First-principles data

r2SCAN+U gives orthorhombic VPtO$_{4}$ in Cmmm, orthorhombic a G of 113 GPa and an E-modulus of 296 GPa.
r2SCAN predicts that rhombohedral AlTa$_{3}$C$_{2}$ in R3m, rhombohedral has a G of 169 GPa and an E-modulus of 410 GPa.
r2SCAN gives rhombohedral RuCr$_{4}$C$_{4}$ in R3m, rhombohedral a G of 218 GPa and an E-modulus of 517 GPa.
r2SCAN gives tetragonal Ga$_{3}$Co$_{2}$Mn$_{5}$V$_{2}$ in I4mm, tetragonal a G of 75 GPa and an E-modulus of 184 GPa.
r2SCAN+rVV10 predicts that monoclinic CdCuGe$_{3}$As$_{5}$ in Cc, monoclinic has a G of 37 GPa and an E-modulus of 94 GPa.
r2SCAN+U predicts that Ba2CuTeO6 in I4/mmm has a G of 65 GPa and an E-modulus of 166 GPa.
r2SCAN predicts that hexagonal TiLi$_{2}$O$_{2}$ in P6$_{3}$/mmc, hexagonal has a G of 111 GPa and an E-modulus of 263 GPa.
r2SCAN gives Cs2HfO3 in Cmce a G of 12 GPa and an E-modulus of 32 GPa.
r2SCAN predicts that hexagonal NiSrH$_{3}$ in P6$_{3}$/mmc, hexagonal has a G of 39 GPa and an E-modulus of 96 GPa.
r2SCAN+rVV10 predicts that Au3VTe4 in P-43m has a G of 15 GPa and an E-modulus of 39 GPa.
r2SCAN gives rhombohedral nickel(III) fluoride in R$\bar{3}$c, rhombohedral a G of 41 GPa and an E-modulus of 101 GPa.
r2SCAN+U predicts that triclinic WCuCa$_{2}$O$_{6}$ in P$\bar{1}$, triclinic has a G of 64 GPa and an E-modulus of 166 GPa.
r2SCAN+U gives CuTaO3 in C2/m a G of 31 GPa and an E-modulus of 80 GPa.
r2SCAN predicts that orthorhombic Pd$_{5}$Co in Cmmm, orthorhombic has a G of 65 GPa and an E-modulus of 174 GPa.
r2SCAN gives rhombohedral WTaTi$_{2}$C$_{4}$ in R$\bar{3}$m, rhombohedral a G of 220 GPa and an E-modulus of 533 GPa.
r2SCAN+rVV10 predicts that rhombohedral In$_{5}$Te$_{6}$ in R$\bar{3}$m, rhombohedral has a G of 15 GPa and an E-modulus of 40 GPa.
r2SCAN+U gives tetragonal Ti$_{3}$PtO$_{8}$ in P$\bar{4}$2$_{1}$m, tetragonal a G of 66 GPa and an E-modulus of 175 GPa.
r2SCAN gives cubic In$_{5}$CuS$_{8}$ in F$\bar{4}$3m, cubic a G of 29 GPa and an E-modulus of 77 GPa.
r2SCAN+rVV10 predicts that PbSbSeSF in C2/m has a G of 14 GPa and an E-modulus of 36 GPa.
r2SCAN predicts that BeAlAsTe in Pmn21 has a G of 43 GPa and an E-modulus of 107 GPa.
r2SCAN predicts that cubic Tc$_{2}$VTa in Fm$\bar{3}$m, cubic has a G of 128 GPa and an E-modulus of 332 GPa.
r2SCAN gives Fe2IrB in I-4 a G of 88 GPa and an E-modulus of 234 GPa.
r2SCAN+D4 predicts that trigonal Nb$_{2}$Ta$_{2}$C$_{3}$S$_{2}$ in P$\bar{3}$m1, trigonal has a G of 67 GPa and an E-modulus of 167 GPa.
r2SCAN gives orthorhombic ZnRbBrCl$_{2}$ in Pnma, orthorhombic a G of 6 GPa and an E-modulus of 15 GPa.